Simulation summary

PBEsol at r²SCAN's lattice gives Cl on Te's site next to P on Te's site in ZnTe (F-43m) (charge 0, Cs symmetry, local vibrational mode: the 2nd highest of 9) a harmonic wavenumber (64-site cell, one k-point) of 335 cm-1.
optB88-vdW//rev-vdW-DF2 predicts that the reaction Al(CH3CH(CH2)CH3)* → Al* + CH3CH(CH2)CH3* on Al/Cu-terminated η2-CuAl(001) (axes b < c < a) (remark: the same calculation in rev-vdW-DF2 missed its lab check; the barrier may be too low, as DFT didn't follow the whole path) has an activation barrier from the adsorbed reactant of 0.46 eV.